DFT results

Within the study of adsorption in BEEF-vdW (on RPBE's structures), the (011) surface of NaBa3O [Amm2] is found to have a standard deviation of the hydrogen adsorption energy over the BEEF-vdW ensemble of 0.15 eV. hafnium tungstate (HfW₂O₈) [P2₁3] was studied in r2SCAN+rVV10, where its shear modulus μ equals 33 GPa and its Young's modulus of elasticity equals 90 GPa. Within r2SCAN+rVV10, Ba₂SrTi₂O₇ (001) [I4/mmm] is found to have a specific surface energy of 0.56 J m-2. Within HSE06+D3, YBiSe3 [Pnma] is found to have a calculated energy band gap of 1.86 eV. Within r2SCAN, La₂Pt₆Al (0001) [P3̄m1] (remark: on (0001), S next to La, H to La and Pt) is found to have an E_a(H₂S* dissociation, r2SCAN) of 0.38 eV and an E_TS(H₂S dissociation, r²SCAN) of -0.043 eV. Within band alignment in G0W0 (on r2SCAN's bands), HgCd₄S₅ (112̄0) [R3m] is found to have a G0W0 ionization potential of 6.91 eV and a depth of the G0W0 conduction band minimum below the vacuum level at the most stable surface of 5.29 eV. rock-salt ZrN [Fm-3m] was studied in r2SCAN, where its shear modulus μ equals 157 GPa and its Young's modulus of elasticity equals 392 GPa. In the lab, it shows a shear modulus of 153 GPa (rock salt, average shear modulus) and a Young's modulus of 510 GPa (fcc). Within r2SCAN, SrNi₄O₈ (0001) [R3̄m] is found to have an E_ads of H₂O (this calculation's functional) of -1.45 eV. Within r2SCAN, Na₃InS₃ [C2/c] is found to have a shear modulus μ of 12 GPa and a Young's modulus of elasticity of 31 GPa. Within HSE06, TlAl31N32 [P-43m] is found to have a calculated energy band gap of 4.44 eV. Nb₆InBi (211) [Pm3̄] was studied in r2SCAN, where its electron work function equals 3.91 eV. TlYSe₂ [R3̄m] was studied in r2SCAN+rVV10, where its mass density equals 6.56 g/cc, its E_compound − E_competing phases equals -57 meV/atom and its cohesion energy equals 4.63 eV/atom. Experimentally, TlYSe2 (monoclinic) has a density of 6.34 g/cm³ (X-ray). AgCd₂GaSe₂S₂ [Cm] was studied in r2SCAN+rVV10, where its volume equals 24.6 Å3/atom. Within r2SCAN, Hf2Mo3Si4 [Pnma] is found to have a formation energy of -0.68 eV/atom. Within r2SCAN+rVV10, Ba₃Ti₃O₈ [Cmcm] is found to have a volume of 14.2 Å3/atom. Within HSE06, GdScGe₂O₇ [C2] is found to have a calculated energy band gap of 5.78 eV.